{"compound": "InSc2AlO6", "space_group": "R3", "method": "SevenNet-l3i5 (machine-learned potential)", "atomic volume [Å^3/atom]": 11}
{"compound": "Hf2N2Se(10-11) slab", "space_group": "P-3m1", "system": "d_slab = 8.4 Å", "method": "DFT (r2SCAN)", "mean nearest-neighbour (NN) spacing [Å]": 2.188, "distance between the top and bottom atomic planes of the slab [Å]": 7.125, "smallest interatomic separation [Å]": 1.961}
{"compound": "Ga2PAs", "space_group": "P3m1", "system": "(11-20) surface, 7.8 Å film", "method": "HSE06@PBE", "calculated lowest direct bandgap [eV]": 2.447, "lab value": "GaP0.5As0.5 (alloy, F-43m): smallest direct gap = 2.04 eV (polycrystal, 1e+17 carriers per cm³, 300 K, electroreflectance)"}
{"compound": "In4AlGaP4As2", "space_group": "C222", "method": "DFT (PBEsol)", "formation energy from the elements [eV atom⁻¹]": -0.3}